Si–Si oxidation in SiH2(OH)–SiH2OH (Si cluster model) by CH3COOOH(aq), 1 M etchant plus 3 more explicit water molecules, one-step oxidation channel, not the lowest channel identified
functional: LC-ωPBE-D3(BJ)/SMD//B3LYP-D4
remark: this method missed its lab check
effective activation Gibbs energy at 25 °C (maximum rise above the lowest preceding minimum, reactants included): 87.0 kJ mol⁻¹

Si(SiH3)2(OH)-SiH3 + HO2⁻ (aqueous Si–Si cleavage, O–O bond retained, Si cluster model), 3 additional explicit H₂O, etchant at 1 mol L⁻¹, associative reaction path
functional: ωB97M-V/C-PCM//B3LYP-D4
remark: this method missed its lab check
effective activation Gibbs energy at 25 °C (maximum rise above the lowest preceding minimum, reactants included): 39.2 kJ mol⁻¹
log₁₀(k_TST/s⁻¹) per bond (25 °C, [etchant] = 1 M): 5.9

breaking of the Mo-O bond in a cluster model of MoO3, MoO2(OH)-OMoO2OH, by aqueous H2O2 along a pathway that preserves the latter's O-O bond, extra explicit waters: 3, etchant: 1 M, path: new group binds to the metal first
functional: r2SCAN-D4/SMD//B3LYP-D4
remark: this method missed its lab check; the metal has fewer neighbors than in many solids, so may react far more easily than its film; the metal may hold too few waters; ωB97M-V's barriers on metals are below measured ones; forms with a further bridge, which can be much lower, were left out
effective activation Gibbs energy at 25 °C (maximum rise above the lowest preceding minimum, reactants included): 35.0 kJ mol⁻¹
log₁₀(k_TST/s⁻¹) per bond (25 °C, [etchant] = 1 M): 6.7

aqueous cleavage of the Si-O bond of Si(OH)-O at a corner of the cube Si8O12, whose other corners bear H (a cluster model of SiO2) by HF with H3O⁺, microsolvated by 3 additional H2O, c(preassociated etchant) = 1 mol/L, associative path
functional: PBE0-D3(BJ)/SMD//B3LYP-D4
remark: this method missed its lab check
effective activation Gibbs energy at 25 °C (maximum rise above the lowest preceding minimum, reactants included): 90.4 kJ mol⁻¹
decadic logarithm of the Eyring–Polanyi rate per bond in s⁻¹ at 25 °C with the pre-formed etchant complex at 1 mol dm⁻³: -3.0